[DFT (r2SCAN)] scandium gallium niobium oxide (ScGaNb₂O₈) (space group P2, No. 3), (010) slab: specific surface energy = 0.89 J/m²
[DFT (r2SCAN)] Mg₆SiO₈ (210) surface (space group Fm3̄m, No. 225): specific surface energy = 1.70 J/m²
[r²SCAN+rVV10] Mo₂Se₃S (0001) surface (space group P6̄m2, No. 187): specific surface energy = 0.20 J/m²
[DFT (r2SCAN)] strontium tantalum vanadium oxide (Sr₄Ta₃VO₁₂) (space group Im3̄m, No. 229), (110) slab: specific surface energy = 1.38 J/m²
[DFT (r2SCAN)] CoAl₅Te₃O₁₈ (310) surface (space group C2/m, No. 12), no spin: specific surface energy = 1.73 J/m²
[DFT (r2SCAN)] strontium lanthanum oxide (Sr₃LaO₄) (space group I4/mmm, No. 139), (101) slab: specific surface energy = 0.72 J/m²
[DFT (r2SCAN)] Cs₃Bi₂NbV₂O₁₂ (312̄) surface (space group C2/c, No. 15): specific surface energy = 0.37 J/m²
[DFT (r2SCAN)] ScTi2B6 (space group P6/mmm), (10-13) surface: specific surface energy = 3.02 J/m²
[DFT (r2SCAN)] Ag₅InSn intermetallic (space group C2/c, No. 15), (131) slab: specific surface energy = 0.76 J/m²
[r²SCAN+rVV10] ZrPt₃ intermetallic (space group R3̄m, No. 166), (022̄1) slab: specific surface energy = 2.44 J/m²
[DFT (r2SCAN)] KLa₂Sc₂Ru₂As₂O₅ (105) surface (space group I4/mmm, No. 139): specific surface energy = 1.21 J/m²
[DFT (r2SCAN)] Sr₃Ca₂Ge₂N₆ (112̄) surface (space group C2/c, No. 15): specific surface energy = 0.95 J/m²
[r²SCAN+rVV10] NaGeTaO₅ (221̄) surface (space group C2/c, No. 15): specific surface energy = 1.37 J/m²
[r²SCAN+rVV10] RuIr₄Te₆Se₄ (201) surface (space group C2/m, No. 12) (remark: may be polar): specific surface energy = 0.88 J/m²
[r²SCAN+rVV10] Ag₃Au₂ intermetallic (space group I4/mmm, No. 139), (001) slab: specific surface energy = 1.34 J/m²
[r²SCAN+U] HgNiMn2O6 (space group R-3), (0001) surface: specific surface energy = 0.50 J/m²
[r²SCAN+rVV10] W5Mo (space group Cmmm), (001) surface: specific surface energy = 3.67 J/m²
[DFT (r2SCAN)] La2FeRhO6 (space group P21/c), (010) surface: specific surface energy = 1.38 J/m²
[r²SCAN+rVV10] AgCuHgSnTe₄ (312) surface (space group I4̄, No. 82): specific surface energy = 0.46 J/m²
[DFT (r2SCAN)] gadolinium aluminum niobium oxide (GdAlNb₂O₆) (space group Ima2, No. 46), (121) slab: specific surface energy = 1.59 J/m²
[DFT (r2SCAN)] LuBO₃ (lutetium orthoborate) (space group C2/c, No. 15), (010) slab: specific surface energy = 1.02 J/m²
[DFT (r2SCAN)] α-Ta₃Ge (110) surface: specific surface energy = 2.20 J/m²
[DFT (r2SCAN)] SrMgZnSb2 (space group P3m1), (01-12) surface: specific surface energy = 0.52 J/m²
[DFT (r2SCAN)] Ga2OF4 (space group P-3c1), (10-10) surface: specific surface energy = 0.89 J/m²
[r²SCAN+U] lead nickel oxide (Pb₂Ni₃O₈) (space group C2/m, No. 12), (001) slab, no spin (remark: may be polar): specific surface energy = 1.08 J/m²
[DFT (r2SCAN)] lithium indium phosphide (Li₃InP₂) (space group I4̄2d, No. 122), (112) slab (remark: may be polar): specific surface energy = 0.62 J/m²
[DFT (r2SCAN)] SrPbLuTaO₆ (001) surface (space group P2₁, No. 4): specific surface energy = 0.80 J/m²
[DFT (r2SCAN)] Y₂Mg₂Zn₁₅ intermetallic (space group R3̄m, No. 166), (101̄1) slab: specific surface energy = 1.20 J/m²
[r²SCAN+rVV10] cadmium beryllium telluride (CdBeTe₂) (space group I4̄2d, No. 122), (110) slab: specific surface energy = 0.45 J/m²
[DFT (r2SCAN)] ZrTi3Ta16N24 (space group P312), (10-13) surface: specific surface energy = 2.47 J/m²
[r²SCAN+rVV10] NF₃ (trifluoramine) (space group P6₃mc, No. 186), (0001) slab: specific surface energy = 0.09 J/m²
[r²SCAN+rVV10] CsTaF₆ (caesium hexafluorotantalate) (space group R3̄, No. 148), (112̄0) slab: specific surface energy = 0.19 J/m²